gas-phase reaction MoCl5 + SiH3OH → Mo(OSiH3)Cl4 + HCl, second reactant: a molecular model of a lone silanol, in its smallest model; surface modeled: silica by transition-state theory with Eckart tunneling on PW6B95-D3(BJ)//ωB97X-D3(BJ) (remark: not checked against measurements) → log₁₀ of the rate coefficient in cm³ molecule⁻¹ s⁻¹ at 100 °C in the high-pressure limit -16.5, log₁₀ of the rate coefficient in cm³ molecule⁻¹ s⁻¹ at 200 °C in the high-pressure limit -16.2, log₁₀ of the rate coefficient in cm³ molecule⁻¹ s⁻¹ at 300 °C in the high-pressure limit -16.0, log₁₀ of the rate coefficient in cm³ molecule⁻¹ s⁻¹ at 400 °C in the high-pressure limit -15.8
gas-phase formation of SiH2ISCH3 and HI from SiH2I2 and CH3SH by protonolysis by transition-state theory with Eckart tunneling on CCSD(T)//ωB97X-D3(BJ) (remark: the same calculation in ωB97M-V missed its lab check on rates; part of the path wasn't followed, so the barrier may be higher; its basis overbinds saddles with such heavy atoms, so the barrier is probably too low) → log₁₀ of the rate coefficient in cm³ molecule⁻¹ s⁻¹ at 100 °C in the high-pressure limit -25.3, log₁₀ of the rate coefficient in cm³ molecule⁻¹ s⁻¹ at 200 °C in the high-pressure limit -23.0, log₁₀ of the rate coefficient in cm³ molecule⁻¹ s⁻¹ at 300 °C in the high-pressure limit -21.5, log₁₀ of the rate coefficient in cm³ molecule⁻¹ s⁻¹ at 400 °C in the high-pressure limit -20.4
ligand redistribution AlF3(g) + SiH(CH3)3(g) → AlHF2(g) + SiF(CH3)3(g) by transition-state theory with Eckart tunneling on PW6B95-D3(BJ)//ωB97X-D3(BJ) (remark: not checked against measurements) → log₁₀ of the rate coefficient in cm³ molecule⁻¹ s⁻¹ at 100 °C in the high-pressure limit -15.2, log₁₀ of the rate coefficient in cm³ molecule⁻¹ s⁻¹ at 200 °C in the high-pressure limit -15.0, log₁₀ of the rate coefficient in cm³ molecule⁻¹ s⁻¹ at 300 °C in the high-pressure limit -14.8, log₁₀ of the rate coefficient in cm³ molecule⁻¹ s⁻¹ at 400 °C in the high-pressure limit -14.7
the gas-phase ligand exchange Co(CH2CHCH2)(CO)3 + SiH2I2 → CoI(CO)3 + SiH2ICH2CHCH2 by transition-state theory with Eckart tunneling on r2SCAN-D4//ωB97X-D3(BJ) (remark: not checked against measurements; needs a change of spin, so may be far slower; another path, which needs no crossing of spins, may set the rate) → log10 of the high-pressure rate constant k∞ (cm³ molecule⁻¹ s⁻¹) on the triplet potential energy surface at T = 100 °C -38.3, log10 of the high-pressure rate constant k∞ (cm³ molecule⁻¹ s⁻¹) on the triplet potential energy surface at T = 200 °C -33.2, log10 of the high-pressure rate constant k∞ (cm³ molecule⁻¹ s⁻¹) on the triplet potential energy surface at T = 300 °C -29.8, log10 of the high-pressure rate constant k∞ (cm³ molecule⁻¹ s⁻¹) on the triplet potential energy surface at T = 400 °C -27.4
ligand redistribution HfI4(g) + SiH2Cl2(g) → HfHI3(g) + SiHCl2I(g) by transition-state theory with Eckart tunneling on CCSD(T)//ωB97X-D3(BJ) (remark: not checked against measurements; its basis overbinds saddles with such heavy atoms, so the barrier is probably too low) → log₁₀ of the rate coefficient in cm³ molecule⁻¹ s⁻¹ at 100 °C in the high-pressure limit -29.5, log₁₀ of the rate coefficient in cm³ molecule⁻¹ s⁻¹ at 200 °C in the high-pressure limit -26.4, log₁₀ of the rate coefficient in cm³ molecule⁻¹ s⁻¹ at 300 °C in the high-pressure limit -24.4, log₁₀ of the rate coefficient in cm³ molecule⁻¹ s⁻¹ at 400 °C in the high-pressure limit -22.9
gas-phase silyl group transfer between ReCl5 and Si2H6 producing Re(SiH3)Cl4 and SiH3Cl by transition-state theory with Eckart tunneling on PBE0-D3(BJ)//ωB97X-D3(BJ) (ωB97X-V for some structures) (remark: not checked against measurements; a lower saddle may exist; part of the path wasn't followed, so the barrier may be higher; strong spin-orbit coupling is left out) → log₁₀ of the rate coefficient in cm³ molecule⁻¹ s⁻¹ at 100 °C in the high-pressure limit -24.7, log₁₀ of the rate coefficient in cm³ molecule⁻¹ s⁻¹ at 200 °C in the high-pressure limit -22.6, log₁₀ of the rate coefficient in cm³ molecule⁻¹ s⁻¹ at 300 °C in the high-pressure limit -21.2, log₁₀ of the rate coefficient in cm³ molecule⁻¹ s⁻¹ at 400 °C in the high-pressure limit -20.2
gas-phase formation of TiCl4 and HF from TiCl3F and HCl by protonolysis by transition-state theory with Eckart tunneling on PW6B95-D3(BJ)//ωB97X-D3(BJ) (remark: the same calculation in ωB97M-V missed its lab check on rates) → log₁₀ of the rate coefficient in cm³ molecule⁻¹ s⁻¹ at 100 °C in the high-pressure limit -21.4, log₁₀ of the rate coefficient in cm³ molecule⁻¹ s⁻¹ at 200 °C in the high-pressure limit -19.7, log₁₀ of the rate coefficient in cm³ molecule⁻¹ s⁻¹ at 300 °C in the high-pressure limit -18.5, log₁₀ of the rate coefficient in cm³ molecule⁻¹ s⁻¹ at 400 °C in the high-pressure limit -17.7
gas-phase formation of AlCl3 and C2H6 from Al(C2H5)Cl2 and HCl by protonolysis by transition-state theory with Eckart tunneling on PBE0-D3(BJ)//ωB97X-D3(BJ) (remark: the same calculation in ωB97M-V missed its lab check on rates) → log₁₀ of the rate coefficient in cm³ molecule⁻¹ s⁻¹ at 100 °C in the high-pressure limit -13.3, log₁₀ of the rate coefficient in cm³ molecule⁻¹ s⁻¹ at 200 °C in the high-pressure limit -13.3, log₁₀ of the rate coefficient in cm³ molecule⁻¹ s⁻¹ at 300 °C in the high-pressure limit -13.3, log₁₀ of the rate coefficient in cm³ molecule⁻¹ s⁻¹ at 400 °C in the high-pressure limit -13.2
gas-phase formation of SiH2(CH3)2 and CH4 from SiH(CH3)3 and H2 by protonolysis by transition-state theory with Eckart tunneling on CCSD(T)//ωB97X-D3(BJ) (remark: the same calculation in ωB97M-V missed its lab check on rates) → log₁₀ of the rate coefficient in cm³ molecule⁻¹ s⁻¹ at 100 °C in the high-pressure limit -53.6, log₁₀ of the rate coefficient in cm³ molecule⁻¹ s⁻¹ at 200 °C in the high-pressure limit -45.1, log₁₀ of the rate coefficient in cm³ molecule⁻¹ s⁻¹ at 300 °C in the high-pressure limit -39.4, log₁₀ of the rate coefficient in cm³ molecule⁻¹ s⁻¹ at 400 °C in the high-pressure limit -35.3
gas-phase formation of AlClF2 and HCl from AlCl2F and HF by protonolysis by transition-state theory with Eckart tunneling on r2SCAN-D4//ωB97X-D3(BJ) (remark: the same calculation in ωB97M-V missed its lab check on rates; in ωB97M-V at 300 °C it's limited by collisions, so only an upper bound; overstated, as the saddle lies below the reactants) → log₁₀ of the rate coefficient in cm³ molecule⁻¹ s⁻¹ at 100 °C in the high-pressure limit -9.3, log₁₀ of the rate coefficient in cm³ molecule⁻¹ s⁻¹ at 200 °C in the high-pressure limit -9.2, log₁₀ of the rate coefficient in cm³ molecule⁻¹ s⁻¹ at 300 °C in the high-pressure limit -9.2, log₁₀ of the rate coefficient in cm³ molecule⁻¹ s⁻¹ at 400 °C in the high-pressure limit -9.2
the gas-phase protolysis MoH2Cp2 + CH3CH2OH → MoH(CH3CH2O)Cp2 + H2 by transition-state theory with Eckart tunneling on r2SCAN-D4//ωB97X-D3(BJ) (remark: the same calculation in ωB97M-V missed its lab check on rates) → log₁₀ of the rate coefficient in cm³ molecule⁻¹ s⁻¹ at 100 °C in the high-pressure limit -41.8, log₁₀ of the rate coefficient in cm³ molecule⁻¹ s⁻¹ at 200 °C in the high-pressure limit -36.1, log₁₀ of the rate coefficient in cm³ molecule⁻¹ s⁻¹ at 300 °C in the high-pressure limit -32.4, log₁₀ of the rate coefficient in cm³ molecule⁻¹ s⁻¹ at 400 °C in the high-pressure limit -29.7
ligand redistribution TiH3Cl(g) + SiH4(g) → TiH4(g) + SiH3Cl(g) by transition-state theory with Eckart tunneling on r2SCAN-D4//ωB97X-D3(BJ) (remark: not checked against measurements) → log₁₀ of the rate coefficient in cm³ molecule⁻¹ s⁻¹ at 100 °C in the high-pressure limit -28.7, log₁₀ of the rate coefficient in cm³ molecule⁻¹ s⁻¹ at 200 °C in the high-pressure limit -24.6, log₁₀ of the rate coefficient in cm³ molecule⁻¹ s⁻¹ at 300 °C in the high-pressure limit -22.0, log₁₀ of the rate coefficient in cm³ molecule⁻¹ s⁻¹ at 400 °C in the high-pressure limit -20.2
ligand redistribution WOF4(g) + SiCl4(g) → WOClF3(g) + SiCl3F(g) by transition-state theory with Eckart tunneling on PW6B95-D3(BJ)//ωB97X-D3(BJ) (remark: not checked against measurements; part of the path wasn't followed, so the barrier may be higher) → log₁₀ of the rate coefficient in cm³ molecule⁻¹ s⁻¹ at 100 °C in the high-pressure limit -24.6, log₁₀ of the rate coefficient in cm³ molecule⁻¹ s⁻¹ at 200 °C in the high-pressure limit -22.5, log₁₀ of the rate coefficient in cm³ molecule⁻¹ s⁻¹ at 300 °C in the high-pressure limit -21.2, log₁₀ of the rate coefficient in cm³ molecule⁻¹ s⁻¹ at 400 °C in the high-pressure limit -20.2
gas-phase silyl group transfer between SiBr4 and Si2Cl6 producing SiBr3SiCl3 and SiBrCl3 by transition-state theory with Eckart tunneling on ωB97M-V//ωB97X-D3(BJ) (remark: not checked against measurements) → log₁₀ of the rate coefficient in cm³ molecule⁻¹ s⁻¹ at 100 °C in the high-pressure limit -60.0, log₁₀ of the rate coefficient in cm³ molecule⁻¹ s⁻¹ at 200 °C in the high-pressure limit -50.6, log₁₀ of the rate coefficient in cm³ molecule⁻¹ s⁻¹ at 300 °C in the high-pressure limit -44.4, log₁₀ of the rate coefficient in cm³ molecule⁻¹ s⁻¹ at 400 °C in the high-pressure limit -40.1
the gas-phase ligand exchange Ir(acac)(cod) + AlCl3 → Ir(cod)Cl + Al(acac)Cl2, acac: acetylacetonate, cod: 1,5-cyclooctadiene by transition-state theory with Eckart tunneling on ωB97M-V//ωB97X-D3(BJ) (remark: not checked against measurements; a lower saddle may exist; overstated, as the saddle lies below the reactants) → log₁₀ of the rate coefficient in cm³ molecule⁻¹ s⁻¹ at 100 °C in the high-pressure limit -12.6, log₁₀ of the rate coefficient in cm³ molecule⁻¹ s⁻¹ at 200 °C in the high-pressure limit -13.2, log₁₀ of the rate coefficient in cm³ molecule⁻¹ s⁻¹ at 300 °C in the high-pressure limit -13.6, log₁₀ of the rate coefficient in cm³ molecule⁻¹ s⁻¹ at 400 °C in the high-pressure limit -13.8
the gas-phase abstraction Cu(dmap)2 + OH → Cu(CH3N(CH3)CHCH(CH3)O)(dmap) + H2O, dmap: 1-dimethylamino-2-propoxide by transition-state theory with Eckart tunneling on PBE0-D3(BJ)//ωB97X-D3(BJ) (remark: not checked against measurements; spin-contaminated; overstated, as the saddle lies below the reactants) → log₁₀ of the rate coefficient in cm³ molecule⁻¹ s⁻¹ at 100 °C in the high-pressure limit -11.0, log₁₀ of the rate coefficient in cm³ molecule⁻¹ s⁻¹ at 200 °C in the high-pressure limit -11.6, log₁₀ of the rate coefficient in cm³ molecule⁻¹ s⁻¹ at 300 °C in the high-pressure limit -11.9, log₁₀ of the rate coefficient in cm³ molecule⁻¹ s⁻¹ at 400 °C in the high-pressure limit -12.2
gas-phase reaction of CuI with CH4 giving the oxidative-addition product CuH(CH3)I by transition-state theory with Eckart tunneling on PW6B95-D3(BJ)//ωB97X-D3(BJ) (remark: the same calculation in ωB97M-V missed its lab check on rates; needs a change of spin, so may be far slower; may be far slower at low pressure; a path in another spin may be far faster) → log10 of the high-pressure rate constant k∞ (cm³ molecule⁻¹ s⁻¹) on the triplet potential energy surface at T = 100 °C -58.7, log10 of the high-pressure rate constant k∞ (cm³ molecule⁻¹ s⁻¹) on the triplet potential energy surface at T = 200 °C -48.5, log10 of the high-pressure rate constant k∞ (cm³ molecule⁻¹ s⁻¹) on the triplet potential energy surface at T = 300 °C -41.8, log10 of the high-pressure rate constant k∞ (cm³ molecule⁻¹ s⁻¹) on the triplet potential energy surface at T = 400 °C -37.0
gas-phase ligand-exchange reaction Co(acac)2 + BCl3 → Co(acac)Cl + BCl2OC(CH3)(CHC(CH3)(O)), acac: acetylacetonate by transition-state theory with Eckart tunneling on r2SCAN-D4//ωB97X-D3(BJ) (remark: not checked against measurements; overstated, as the saddle lies below the reactants) → log₁₀ of the rate coefficient in cm³ molecule⁻¹ s⁻¹ at 100 °C in the high-pressure limit -11.6, log₁₀ of the rate coefficient in cm³ molecule⁻¹ s⁻¹ at 200 °C in the high-pressure limit -12.3, log₁₀ of the rate coefficient in cm³ molecule⁻¹ s⁻¹ at 300 °C in the high-pressure limit -12.7, log₁₀ of the rate coefficient in cm³ molecule⁻¹ s⁻¹ at 400 °C in the high-pressure limit -13.0
gas-phase reaction MoH2Cp2 + Si(OOH)(OSiH3)3 → MoH(OOSi(OSiH3)3)Cp2 + H2, second reactant: a molecular model of a hydroperoxide; surface modeled: silica by transition-state theory with Eckart tunneling on r2SCAN-D4//ωB97X-D3(BJ) (remark: not checked against measurements; another of the model's groups binds in the highest saddle, which may lie too low) → log₁₀ of the rate coefficient in cm³ molecule⁻¹ s⁻¹ at 100 °C in the high-pressure limit -33.1, log₁₀ of the rate coefficient in cm³ molecule⁻¹ s⁻¹ at 200 °C in the high-pressure limit -29.6, log₁₀ of the rate coefficient in cm³ molecule⁻¹ s⁻¹ at 300 °C in the high-pressure limit -27.3, log₁₀ of the rate coefficient in cm³ molecule⁻¹ s⁻¹ at 400 °C in the high-pressure limit -25.6
the gas-phase abstraction Ru(cymene)(tmm) + F → Ru(cyclo[C(C(CH3)2)CHCHC(CH3)CHCH])(tmm) + HF, cymene: p-cymene, tmm: trimethylenemethane by transition-state theory with Eckart tunneling on PBE0-D3(BJ)//ωB97X-D3(BJ) (remark: not checked against measurements; in ωB97M-V at 300 °C it's limited by collisions, so only an upper bound; overstated, as the saddle lies below the reactants) → log₁₀ of the rate coefficient in cm³ molecule⁻¹ s⁻¹ at 100 °C in the high-pressure limit -9.3, log₁₀ of the rate coefficient in cm³ molecule⁻¹ s⁻¹ at 200 °C in the high-pressure limit -9.2, log₁₀ of the rate coefficient in cm³ molecule⁻¹ s⁻¹ at 300 °C in the high-pressure limit -9.2, log₁₀ of the rate coefficient in cm³ molecule⁻¹ s⁻¹ at 400 °C in the high-pressure limit -9.2
the gas-phase protolysis Pt(MeCp)(CH3)(OH)2 + H2O → Pt(MeCp)(OH)3 + CH4 by transition-state theory with Eckart tunneling on ωB97M-V//ωB97X-D3(BJ) (remark: this method missed its lab check on rates) → log₁₀ of the rate coefficient in cm³ molecule⁻¹ s⁻¹ at 100 °C in the high-pressure limit -42.3, log₁₀ of the rate coefficient in cm³ molecule⁻¹ s⁻¹ at 200 °C in the high-pressure limit -36.5, log₁₀ of the rate coefficient in cm³ molecule⁻¹ s⁻¹ at 300 °C in the high-pressure limit -32.5, log₁₀ of the rate coefficient in cm³ molecule⁻¹ s⁻¹ at 400 °C in the high-pressure limit -29.7
the gas-phase ligand exchange HfH(CH3O)3 + AlH3 → HfH2(CH3O)2 + AlH2(CH3O) by transition-state theory with Eckart tunneling on PBE0-D3(BJ)//ωB97X-D3(BJ) (remark: not checked against measurements; in ωB97M-V at 300 °C it's limited by the products' separation, so only an upper bound; overstated, as the saddle lies below the reactants; the pair may be trapped as a complex) → log₁₀ of the rate coefficient in cm³ molecule⁻¹ s⁻¹ at 100 °C in the high-pressure limit -14.4, log₁₀ of the rate coefficient in cm³ molecule⁻¹ s⁻¹ at 200 °C in the high-pressure limit -12.8, log₁₀ of the rate coefficient in cm³ molecule⁻¹ s⁻¹ at 300 °C in the high-pressure limit -11.7, log₁₀ of the rate coefficient in cm³ molecule⁻¹ s⁻¹ at 400 °C in the high-pressure limit -11.0
vapor-phase conversion of HfI4 to Hf(N(CH3)2)I3 by protonolysis with HN(CH3)2 (byproduct HI) by transition-state theory with Eckart tunneling on r2SCAN-D4//ωB97X-D3(BJ) (remark: the same calculation in ωB97M-V missed its lab check on rates) → log₁₀ of the rate coefficient in cm³ molecule⁻¹ s⁻¹ at 100 °C in the high-pressure limit -20.4, log₁₀ of the rate coefficient in cm³ molecule⁻¹ s⁻¹ at 200 °C in the high-pressure limit -19.0, log₁₀ of the rate coefficient in cm³ molecule⁻¹ s⁻¹ at 300 °C in the high-pressure limit -18.1, log₁₀ of the rate coefficient in cm³ molecule⁻¹ s⁻¹ at 400 °C in the high-pressure limit -17.4
Sc(N(CH3)2)3 + NH2 → Sc(CH3NCH2)(N(CH3)2)2 + NH3 in the gas phase by transition-state theory with Eckart tunneling on PBE0-D3(BJ)//ωB97X-D3(BJ) (remark: not checked against measurements; in ωB97M-V at 300 °C it's limited by collisions, so only an upper bound; overstated, as the saddle lies below the reactants) → log₁₀ of the rate coefficient in cm³ molecule⁻¹ s⁻¹ at 100 °C in the high-pressure limit -9.2, log₁₀ of the rate coefficient in cm³ molecule⁻¹ s⁻¹ at 200 °C in the high-pressure limit -9.2, log₁₀ of the rate coefficient in cm³ molecule⁻¹ s⁻¹ at 300 °C in the high-pressure limit -9.1, log₁₀ of the rate coefficient in cm³ molecule⁻¹ s⁻¹ at 400 °C in the high-pressure limit -9.1
gas-phase formation of Ga(C2H5)2(CH3S) and C2H6 from Ga(C2H5)3 and CH3SH by protonolysis by transition-state theory with Eckart tunneling on ωB97M-V//ωB97X-D3(BJ) (remark: this method missed its lab check on rates) → log₁₀ of the rate coefficient in cm³ molecule⁻¹ s⁻¹ at 100 °C in the high-pressure limit -20.5, log₁₀ of the rate coefficient in cm³ molecule⁻¹ s⁻¹ at 200 °C in the high-pressure limit -19.4, log₁₀ of the rate coefficient in cm³ molecule⁻¹ s⁻¹ at 300 °C in the high-pressure limit -18.6, log₁₀ of the rate coefficient in cm³ molecule⁻¹ s⁻¹ at 400 °C in the high-pressure limit -18.0
formation of IrH(CH3O)(acac)(cod) from Ir(acac)(cod) and CH3OH by gas-phase oxidative addition, acac: acetylacetonate, cod: 1,5-cyclooctadiene by transition-state theory with Eckart tunneling on r2SCAN-D4//ωB97X-D3(BJ) (remark: the same calculation in ωB97M-V missed its lab check on rates; may be far slower at low pressure) → log₁₀ of the rate coefficient in cm³ molecule⁻¹ s⁻¹ at 100 °C in the high-pressure limit -29.4, log₁₀ of the rate coefficient in cm³ molecule⁻¹ s⁻¹ at 200 °C in the high-pressure limit -26.4, log₁₀ of the rate coefficient in cm³ molecule⁻¹ s⁻¹ at 300 °C in the high-pressure limit -24.4, log₁₀ of the rate coefficient in cm³ molecule⁻¹ s⁻¹ at 400 °C in the high-pressure limit -22.9
the gas-phase insertion SiH(CH3)3 + GeH2 → CH3Si(CH3)2GeH3 by transition-state theory with Eckart tunneling on ωB97M-V//ωB97X-D3(BJ) (remark: this method missed its lab check on rates; a lower saddle may exist; overstated, as the saddle lies below the reactants; may be far slower at low pressure) → log₁₀ of the rate coefficient in cm³ molecule⁻¹ s⁻¹ at 100 °C in the high-pressure limit -10.3, log₁₀ of the rate coefficient in cm³ molecule⁻¹ s⁻¹ at 200 °C in the high-pressure limit -10.9, log₁₀ of the rate coefficient in cm³ molecule⁻¹ s⁻¹ at 300 °C in the high-pressure limit -11.3, log₁₀ of the rate coefficient in cm³ molecule⁻¹ s⁻¹ at 400 °C in the high-pressure limit -11.5
gas-phase formation of Sn(CH3)2(OH)2 and CH4 from Sn(CH3)3(OH) and H2O by protonolysis by transition-state theory with Eckart tunneling on CCSD(T)//ωB97X-D3(BJ) (remark: the same calculation in ωB97M-V missed its lab check on rates; its basis overbinds saddles with such heavy atoms, so the barrier is probably too low) → log₁₀ of the rate coefficient in cm³ molecule⁻¹ s⁻¹ at 100 °C in the high-pressure limit -32.4, log₁₀ of the rate coefficient in cm³ molecule⁻¹ s⁻¹ at 200 °C in the high-pressure limit -28.5, log₁₀ of the rate coefficient in cm³ molecule⁻¹ s⁻¹ at 300 °C in the high-pressure limit -26.0, log₁₀ of the rate coefficient in cm³ molecule⁻¹ s⁻¹ at 400 °C in the high-pressure limit -24.1
gas-phase abstraction Ru(CH3)Cp(CO)2 + CH3 → Ru(CH2)Cp(CO)2 + CH4 by transition-state theory with Eckart tunneling on ωB97M-V//ωB97X-D3(BJ) (remark: not checked against measurements) → log₁₀ of the rate coefficient in cm³ molecule⁻¹ s⁻¹ at 100 °C in the high-pressure limit -18.7, log₁₀ of the rate coefficient in cm³ molecule⁻¹ s⁻¹ at 200 °C in the high-pressure limit -17.7, log₁₀ of the rate coefficient in cm³ molecule⁻¹ s⁻¹ at 300 °C in the high-pressure limit -17.0, log₁₀ of the rate coefficient in cm³ molecule⁻¹ s⁻¹ at 400 °C in the high-pressure limit -16.4
ligand redistribution PtCl2(CO)2(g) + GeH4(g) → PtHCl(CO)2(g) + GeH3Cl(g) by transition-state theory with Eckart tunneling on PW6B95-D3(BJ)//ωB97X-D3(BJ) (remark: not checked against measurements) → log₁₀ of the rate coefficient in cm³ molecule⁻¹ s⁻¹ at 100 °C in the high-pressure limit -28.4, log₁₀ of the rate coefficient in cm³ molecule⁻¹ s⁻¹ at 200 °C in the high-pressure limit -25.2, log₁₀ of the rate coefficient in cm³ molecule⁻¹ s⁻¹ at 300 °C in the high-pressure limit -23.1, log₁₀ of the rate coefficient in cm³ molecule⁻¹ s⁻¹ at 400 °C in the high-pressure limit -21.6
ligand redistribution NbF5(g) + SiCl(CH3)3(g) → NbClF4(g) + SiF(CH3)3(g) by transition-state theory with Eckart tunneling on ωB97M-V//ωB97X-D3(BJ) (remark: not checked against measurements) → log₁₀ of the rate coefficient in cm³ molecule⁻¹ s⁻¹ at 100 °C in the high-pressure limit -20.2, log₁₀ of the rate coefficient in cm³ molecule⁻¹ s⁻¹ at 200 °C in the high-pressure limit -19.0, log₁₀ of the rate coefficient in cm³ molecule⁻¹ s⁻¹ at 300 °C in the high-pressure limit -18.3, log₁₀ of the rate coefficient in cm³ molecule⁻¹ s⁻¹ at 400 °C in the high-pressure limit -17.7
gas-phase protolysis Ru(C2H5)Cp(CO)2 + CH3CH2OH → Ru(CH3CH2O)(C2H5)(CO)2 + CpH by transition-state theory with Eckart tunneling on r2SCAN-D4//ωB97X-D3(BJ) (remark: the same calculation in ωB97M-V missed its lab check on rates) → log₁₀ of the rate coefficient in cm³ molecule⁻¹ s⁻¹ at 100 °C in the high-pressure limit -28.4, log₁₀ of the rate coefficient in cm³ molecule⁻¹ s⁻¹ at 200 °C in the high-pressure limit -25.4, log₁₀ of the rate coefficient in cm³ molecule⁻¹ s⁻¹ at 300 °C in the high-pressure limit -23.6, log₁₀ of the rate coefficient in cm³ molecule⁻¹ s⁻¹ at 400 °C in the high-pressure limit -22.3